Calculated properties

Within PBE0-D3(BJ)//ωB97X-D3(BJ), the gas-phase dissociative ionization e⁻ + YEt2(NH2) → YEt(NH2)⁺ (rearranged) + C2H5 + 2 e⁻ (remark: not checked against measurements) is found to have a thermochemical threshold Eth(0 K) of 7.83 eV.
The reaction CH3(g) + H* → CH4(g) (abstraction by a radical) at a surface Ge atom on hydrogen-passivated germanium (111) surface (1.25 nm² cell) was studied in HSE06-D3(BJ)//r2SCAN+rVV10 with a ωB97M-V cluster correction (remark: not checked against measurements; its electronic state is in doubt), where its energy change from separated reactants to products still adsorbed on the surface equals -1.73 eV and its product desorption energy equals 0.11 eV.
Si-H cleavage by OH⁻(aq) in Si(SiH3)2(OH)-H (cluster model for Si) (3 further explicit waters, etchant at 1 mol/L, associative path) was studied in DLPNO-CCSD(T)/CBS//B3LYP-D4 plus ωB97M-V/SMD solvation (remark: this method missed its lab check), where its relative Gibbs energy of intermediate 1 (adduct, 25 °C, separated reactants = 0) equals 18.5 kJ mol⁻¹ and its ΔG(separated reactants → Int2) at 25 °C, with the bond cleaved and a new substituent on the central atom equals 36.3 kJ mol⁻¹.
the reaction Ni(EtCp)2* → Ni(cyclo[C(CHCH3)CHCHCHCH])(EtCp)* + H* on Ni/Si-terminated NiSi(111) precovered with 5.2 Cl per nm² (1.54 nm² cell) was studied in rev-vdW-DF2 (remark: this method missed its lab check on clean surfaces' barriers; the layer rearranges into a higher form than its reference, and a lower one may exist; the search may have missed a lower arrangement of the layer), where its reaction barrier measured from the adsorbed reactant equals 0.85 eV and its ETS(covered) − ETS(clean), both relative to the gas phase equals 0.62 eV.